First-principles data

r2SCAN meta-GGA run on orthorhombic CoZnB in Cmcm, (150) facet finished: surface energy σ = 1.5 J/m²
r2SCAN+rVV10 run on trigonal CsY₅Ni₄Bi₄Te₂ in P3̄m1 finished: total magnetic moment per atom = 0.0 Bohr magnetons per atom
r2SCAN+rVV10 run on orthorhombic Li₂ZnSe₂ in Pmn2₁ finished: total magnetic moment per atom = 0.0 Bohr magnetons per atom
r2SCAN meta-GGA run on TiIrP in F-43m finished: formation energy from the elements = -1.1 eV atom⁻¹
HSE06 hybrid DFT run on monoclinic Ca₄TeS₃ in P2₁/m finished: calculated electronic band gap = 2.2 eV
r2SCAN meta-GGA run on Ba32Y15AgO48F16 in Cm finished: formation energy from the elements = -3.4 eV atom⁻¹
r2SCAN meta-GGA run on BaSn3O4 in P-62c finished: compression modulus = 40 GPa
r2SCAN meta-GGA run on orthorhombic LaSi in Cmcm (remark: the magnetic order is undecided) finished: total magnetic moment per atom = 0.1 Bohr magnetons per atom
r2SCAN+rVV10 run on rhombohedral SrSn₂Bi in R3̄m, (022̄1) facet finished: work function Φ = 3.2 eV
HSE06 hybrid DFT run on orthorhombic Sn₂GeS₃ in Pnma finished: calculated electronic band gap = 1.2 eV
HSE06 hybrid DFT run on Y11Ta4TcO28 in P1 finished: calculated electronic band gap = 3.0 eV
r2SCAN meta-GGA run on Al3Mo8N16 in R-3m finished: atomic volume = 9 Å^3/atom
r2SCAN+rVV10 run on half-Heusler ThPtSn finished: formation energy from the elements = -1.2 eV atom⁻¹
r2SCAN meta-GGA run on Yb in Fm-3m finished: total magnetic moment per atom = 0.0 Bohr magnetons per atom
r2SCAN meta-GGA run on rhombohedral HfTi₃C₄ in R3̄m, (011̄8) facet finished: molecular NH₃ adsorption energy (DFT, r2SCAN) = -0.97 eV
a search for surface states (r2SCAN) run on orthorhombic BeGeN₂ in Pmc2₁ finished: calculated energy range of the band gap covered by surface states = 0.04 eV, calculated energy by which filled surface states extend into the bandgap = 0.00 eV, calculated energy depth to which empty surface states extend into the bandgap = 0.04 eV
r2SCAN, against HSE06's band edges run on tetragonal SrCaTiGeO₆ in I4̄, sodium at the calcium position finished: donor ionization energy ΔE_D from the conduction band edge = 4.09 eV, E_A − E_V of the dopant = 0.49 eV, deepest defect transition level, from the nearer of the VBM and CBM = 0.49 eV
r2SCANh run on tetragonal LiBeVO₄ in I4̄, neutral missing oxygen atom finished: change in net magnetic moment per vacancy = 0.00 μ_B
r2SCAN meta-GGA run on C14 ZrAl₂ in P6₃/mmc finished: mean energy for a set of vacant lattice sites = 1.93 eV
r2SCAN meta-GGA run on orthorhombic CeNi₄Si in Cmmm finished: compression modulus = 169 GPa
r2SCANh run on orthorhombic AgSbO₃ in Pnn2 finished: total magnetic moment per atom = 0.0 Bohr magnetons per atom
r2SCAN, with faces that a learned potential relaxed and DFT didn't run on diamond cubic Si in Fd3̄m finished: nanoparticle formation energy ΔE_f at a size of 5 nm, using slab models relaxed only with a machine-learned interatomic potential = 0.273 eV atom⁻¹
r2SCAN meta-GGA run on triclinic Y₂Zr₇N₁₀ in P1̄ finished: density = 6.40 g/cm3, formation energy with respect to competing phases = 38 meV per atom, cohesive energy per atom = 6.95 eV atom⁻¹, DOS at E_F = 0.21 per eV per atom
r2SCAN+U run on Ca8Mo7O28(AsO4) in P-4 finished: density = 4.24 g/cm3, formation energy with respect to competing phases = 26 meV per atom, DOS at E_F = 0.24 per eV per atom